At the rev-vdW-DF2 level, the band of the Si-O stretch of O bonded to Hf and Si (mixed with the Si-O stretch of OH bonded to Si; antisymmetric Hf-O stretch of O bonded to Hf and Si; the lower in wavenumber of 2 such; one mode per cell) at the reacting site after the step O-H* + O-HfBr3* → (O)2HfBr2* + HBr (earlier: HfBr4 binds at O-H and loses Br as HBr) on amorphous SiO2 surface carrying 4.1 × 10¹⁴ OH/cm² (1.5 nm² surface cell) (remark: such values missed their lab check in r2SCAN+rVV10; one small patch, and a learned potential made the glass; the product may have lower forms) shows a harmonic wavenumber of 955 cm-1.